Computed values

Crystal & System & Theory & Remark & Result \\
\hline
a-In-Ga-O (cation ratio In:Ga = 3:1) & O atom (bonded to 1 In and 2 Ga; 2.49 Å from the defect) at an O vacancy (charge +2; the missing O was bonded to 2 In and 2 Ga; nearest metals Ga at 2.3 Å, In at 2.3 Å, Ga at 2.4 Å, In at 2.6 Å and Ga at 3.4 Å) & r2SCAN & not checked against measurements; a learned potential made the glass; includes a lasting rearrangement of the glass; without the cell's charged background, about 0.2 eV higher per unit of positive charge; with the core hole its sign may differ & initial-state O 1s binding-energy shift (relative to its element's mean in the defect-free film) 0.62 eV; initial-state O 1s binding-energy shift (relative to the same atom without the defect) 0.47 eV \\
MgZnO$_{2}$ in space group Pmc2₁ doped to 1.3×10²¹ cm⁻³ with W on the Zn sublattice (6.25% of sites) & ordered alloy, periodic array of neutral dopants, at the undoped r2SCAN lattice, site symmetry 1, no spin-orbit coupling & r2SCAN & not checked against measurements; another form is close in energy, and other methods may prefer it; one dopant per cell can't show mixed charge states & number of free carriers per dopant in the host's bands 0.00 \\
SiH$_{2}$I$_{2}$* → SiHI$_{2}$* + H* on Ru/Si-terminated CsCl-type RuSi(110) with 5.1 I/nm² preadsorbed & 0.97 nm² cell & RPBE//rev-vdW-DF2 & the reactant is unbound in this method, so this means little & activation barrier from the adsorbed reactant 0.91 eV \\
interstitial Pd in amorphous Cu$_{50}$Zr$_{50}$ & relaxed from the largest voids, mean over sites & r2SCAN & a learned potential made the glass & Bader charge of Pd (at the easiest hop's saddle) -1.52 e; Bader volume of Pd (at the easiest hop's saddle) 22.9 Å³; magnetic moment of Pd (at the easiest hop's saddle) 0 μB; distance from Pd to its nearest atom (at the easiest hop's saddle) 2.49 Å \\
Cl diffusion along the coincidence interface of Cu(111) with Al-terminated wurtzite AlN(0001) & matched at 13:9 surface cells, rotated by 13.9°, AlN strained by -2.2% and -2.2% & PBEsol & the same calculation in r2SCAN missed its lab check; an idealized interface; may depend on the cell's width & migration barrier of the pair of substitutional Cl and a vacancy on Cu sites (along [-101]) 1.34 eV; migration barrier of the pair of substitutional Cl and a vacancy on Cu sites (along [1-21]) 1.34 eV \\
reaction Al(dmap)Cl* → Al(dmap)* + Cl* on Al/Cu-terminated θ-CuAl2(101) & dmap: 1-dimethylamino-2-propoxide & RPBE//rev-vdW-DF2 & this method puts whole depositions too far uphill & reaction energy (each species adsorbed separately) 0.24 eV \\
short-circuited V(001)/KNbO$_{3}$(001)/V(001) capacitor with a tetragonal P4mm film & 17 cation planes thick, ending in KO, bcc V strained to fit the film, started as one domain, polarity named as it started, planes counted from the interface that the polarization points away from & r2SCAN+rVV10 & not checked against measurements; the electrode is strained by up to 5.8%; the film split into two opposed domains, so its polarization and field are only means & out-of-plane polar cation-anion offset in cation plane 1 0.42 Å; out-of-plane polar cation-anion offset in cation plane 2 0.17 Å; out-of-plane polar cation-anion offset in cation plane 3 0.12 Å; out-of-plane polar cation-anion offset in cation plane 4 0.16 Å; out-of-plane polar cation-anion offset in cation plane 5 0.09 Å; out-of-plane polar cation-anion offset in cation plane 6 0.13 Å \\
6-atom Ru nanocluster on β-Si$_{3}$N$_{4}$(10$\bar{1}$0) whose surface holds 4.5 NH$_{2}$ and 4.5 NH per nm² & unreacted with the surface & rev-vdW-DF2 & the same calculation in r2SCAN+rVV10 missed its lab check; the flat form isn't level & energy of the heaped or upright form less the flat-lying form -3.12 eV \\
clean Al(111) surface & surface Al atom (bonded to 9 Al, and to Cl of the adsorbate; 0.1 Å above the adsorbate-free surface's top heavy atom) beside the adsorbed product of the step BCl3 → BCl2* + Cl*, coverage 0.91 per nm² & r2SCAN+rVV10 & the product may have lower forms & shortest bond length Al-Al 2.76 Å; longest bond length Al-Al 2.95 Å; bond length Al-Cl (to the adsorbate) 2.44 Å \\
additional O atom in a-W$_{4}$N & in one cell, at the most stable site, with nearby atoms W 2.07, W 2.11, W 2.11, W 2.23 Å away, without zero-point energy & r2SCAN & not checked against measurements; a most stable site has a host atom moved to another place, and a lower one may have been missed; a learned potential made the glass & solution energy at the most stable site (per atom, from triplet O2 gas) -3.02 eV \\
reaction 1/3 [CuCl]3(g) + 1/4 (CH3)2NNH2(g) → Cu(s) + 1/4 CH2NH(g) + 1/4 HCN(g) + HCl(g) & - & ωB97M-V with measured sublimation enthalpies & this method missed its lab check & reaction enthalpy at 298 K 0.36 eV \\
clean Ir(111) surface & Cl atom (bonded to In, and to Ir of the surface; one of 2 alike) of intact adsorbed InCl3, coverage 0.98 per nm² & r2SCAN+rVV10 & at best metastable, as a reacted form is lower & bond length Cl-In 2.61 Å; bond length Cl-Ir (to the surface) 2.42 Å; height above the adsorbate-free surface's top heavy atom 2.5 Å \\